Computed values

At the LAK + Landauer transport level, C interstitial at the asymmetric Σ27 (1 -4 1)/(-11 -4 5) grain boundary in bcc Mo (θ = 35.4°) (site ranked 3 of 67 by stability with a machine-learned interatomic potential (1 = most stable), 0.79 solute atoms/nm²) (remark: the same calculation in r2SCAN missed its lab check on pure metals' clean boundaries) shows a RA_doped − RA_clean of 0.016 fΩ m², a specific resistance (resistance × area) of 1.01 fΩ m², an electron reflection coefficient R (mean), (1 -4 1) side incidence of 54.7 %, an electron reflection coefficient R (mean), (-11 -4 5) side incidence of 53.9 % and a G/A (Landauer) of 0.5367 ×10¹⁵ S/m².